Computed values

ordered Ba0.25Sr0.75O [Cmmm, No. 65] was studied in r²SCAN (remark: without LO-TO splitting), where its highest-frequency Γ mode without LO–TO splitting equals 442 cm⁻¹.

Within r²SCAN, LaGaO3 [I4/mcm, No. 140] (remark: has imaginary modes; without LO-TO splitting) is found to have a highest-frequency Γ mode without LO–TO splitting of 731 cm⁻¹.